Formula & Space group & System & Theory & Result \\
\hline
rock-salt YN & Fm-3m & (110) surface, 10.3 Å film & r²SCAN & ⟨d$_{NN}$⟩ 2.281 Å; geometric slab thickness excluding atomic radii 8.439 Å; smallest interatomic separation 2.247 Å \\
wurtzite magnesium monoxide (11$\bar{2}$0) surface & P6$_{3}$mc & d$_{slab}$ = 13.2 Å & r²SCAN & ⟨d$_{NN}$⟩ 1.943 Å; geometric slab thickness excluding atomic radii 11.45 Å; smallest interatomic separation 1.896 Å \\
α-strontium disilicide (001) surface & - & d$_{slab}$ = 8.1 Å & PBEsol & ⟨d$_{NN}$⟩ 2.622 Å; geometric slab thickness excluding atomic radii 6.908 Å; smallest interatomic separation 2.339 Å \\
PdAu$_{2}$ (001) surface & I4/mmm & d$_{slab}$ = 17.8 Å & PBE & ⟨d$_{NN}$⟩ 2.838 Å; geometric slab thickness excluding atomic radii 15.72 Å; smallest interatomic separation 2.832 Å \\
w-indium mononitride (11$\bar{2}$0) surface & - & d$_{slab}$ = 3.5 Å & PBEsol & ⟨d$_{NN}$⟩ 2.047 Å; geometric slab thickness excluding atomic radii 1.827 Å; smallest interatomic separation 2.047 Å \\
BiSbSTe$_{2}$ & C2/m & 2D sheet, 1-layer & PBE+D3(BJ) & ⟨d$_{NN}$⟩ 2.950 Å; z$_{max}$ − z$_{min}$ of the atomic positions 7.005 Å; a 4.173 Å; lattice parameter b 7.245 Å \\
CoFe & R-3m & (11-20) surface, 6.4 Å film & PBE & ⟨d$_{NN}$⟩ 2.427 Å; geometric slab thickness excluding atomic radii 5.035 Å; smallest interatomic separation 2.362 Å \\
ZrTiSi$_{2}$ & - & film with its surfaces parallel to the (100) planes, ≈8-Å-thick layer with the outermost Ti substituted by V, indices in the ordered crystal's lattice basis & PBE & ⟨d$_{NN}$⟩ 2.495 Å; z$_{max}$ − z$_{min}$ of the atomic positions 5.751 Å; minimum distance d$_{min}$ from a substitution site to any atom in the rest of the slab 2.427 Å \\